DFT results

crystal	case	functional	remark	result
Mo((CH3)3CN)2(N(CH3)2) adsorbed on Si-terminated Mo3Si(110)	-	rev-vdW-DF2	-	net QTAIM charge on the adsorbate -0.77 e; work function change upon adsorption at one adsorbate per 2.03 nm² -0.91 eV; highest harmonic wavenumber of the adsorbate 3032 cm^-1
HfCp2Me2 adsorbed on W(110), with half a layer of O in threefold hollows (2×1)	undissociated, 0.88 molecules/nm²	r2SCAN+rVV10	at best metastable, as a reacted form is lower in r2SCAN+rVV10	net atoms-in-molecules (Bader) charge on the adsorbate 0.24 e; work function shift upon adsorption -2.00 eV
Hf(NEt2)4 adsorbed on amorphous SiO2 with 2.1 OSiMe3 and 2.1 OH per nm²	undissociated, 0.69 molecules/nm²	r2SCAN+rVV10	one small patch, and a learned potential made the glass; the surface is metastable, as it has a lower form	net atoms-in-molecules (Bader) charge on the adsorbate 0.01 e; adsorbate-induced shift of the vacuum level 0.21 eV
CF3 on mono-H-terminated Si(100)-(2×1), both dimer atoms carrying one H each	undissociated, 0.85 molecules/nm²	r2SCAN+rVV10	at best metastable, as a reacted form is lower in r2SCAN+rVV10; a bond of the surface opens; some Bader basins are ill defined	net atoms-in-molecules (Bader) charge on the adsorbate -0.79 e
C2 on the Si-terminated IrSi(011) surface (axes b < a < c)	-	rev-vdW-DF2	-	net QTAIM charge on the adsorbate -1.11 e; work function change upon adsorption at one adsorbate per 1.57 nm² 0.14 eV; highest harmonic wavenumber of the adsorbate 1707 cm^-1
Mo(NH3) adsorbed on Mo/N-terminated β-Mo2N(001)	-	rev-vdW-DF2	-	net QTAIM charge on the adsorbate 0.20 e; work function change upon adsorption at one adsorbate per 1.08 nm² -1.25 eV; highest harmonic wavenumber of the adsorbate 3433 cm^-1
ZnCl2 on Rh(111) with 11.9 preadsorbed Zn atoms per nm²	slab area 1.01 × 10⁻¹⁴ cm² per cell	rev-vdW-DF2	the surface itself rearranges; an adsorbed state may be short-lived	net QTAIM charge on the adsorbate -0.51 e; adsorbate-induced work function change 0.44 eV; highest harmonic wavenumber of the adsorbate 260 cm^-1
CCHC(C)O adsorbate on Mo(110)	-	rev-vdW-DF2	-	net QTAIM charge on the adsorbate -2.25 e; work function change upon adsorption at one adsorbate per 1.12 nm² 0.14 eV; highest harmonic wavenumber of the adsorbate 3043 cm^-1
C2H5(ads) on Si-terminated MoSi2(112), tetragonal phase	-	rev-vdW-DF2	-	net QTAIM charge on the adsorbate -0.61 e; work function change upon adsorption at one adsorbate per 1.24 nm² -0.18 eV; highest harmonic wavenumber of the adsorbate 2996 cm^-1
CH3CCHCCH2 adsorbed on Si-terminated NiSi2(111)	-	rev-vdW-DF2	-	net QTAIM charge on the adsorbate -1.93 e; work function change upon adsorption at one adsorbate per 1.15 nm² -0.42 eV; highest harmonic wavenumber of the adsorbate 2998 cm^-1
adsorbed atomic Cl on substrate-free monolayer MoSe2	at an adsorbate coverage of 0.66 per square nanometre	r2SCAN+rVV10	-	net atoms-in-molecules (Bader) charge on the adsorbate -0.39 e; adsorbate-induced shift of the vacuum level 0.48 eV; size of the Hirshfeld-partitioned spin moment on the adsorbed species 0.44 Bohr magnetons
Ir(C2H4) adsorbed on Ir(111)	-	rev-vdW-DF2	-	net QTAIM charge on the adsorbate 0.10 e; work function change upon adsorption at one adsorbate per 1.03 nm² -0.76 eV; highest harmonic wavenumber of the adsorbate 3102 cm^-1
cyclo[CH2CH2CHCHCH] adsorbed on Si-terminated C54-TiSi2(111)	-	rev-vdW-DF2	-	net QTAIM charge on the adsorbate -0.61 e; work function change upon adsorption at one adsorbate per 1.36 nm² -0.42 eV; highest harmonic wavenumber of the adsorbate 3103 cm^-1
atomic H adsorbate on the Si termination of CoSi2(111) after preadsorption of I to an areal density of 7.2 atoms/nm²	slab area 1.12 × 10⁻¹⁴ cm² per cell	rev-vdW-DF2	-	net QTAIM charge on the adsorbate -0.42 e; adsorbate-induced work function change 0.22 eV; highest harmonic wavenumber of the adsorbate 1503 cm^-1
CCHNHC adsorbate on Ni(111)	-	rev-vdW-DF2	-	net QTAIM charge on the adsorbate -0.68 e; work function change upon adsorption at one adsorbate per 0.85 nm² -1.11 eV; highest harmonic wavenumber of the adsorbate 3417 cm^-1
W(CO)6 adsorbed on chlorinated monoclinic HfO2(-111), with 2.3 terminal Cl and 6.9 bridging Cl per nm²	coverage 0.76 per nm², intact	r2SCAN+rVV10	-	net atoms-in-molecules (Bader) charge on the adsorbate -0.02 e; adsorbate-induced shift of the vacuum level -0.05 eV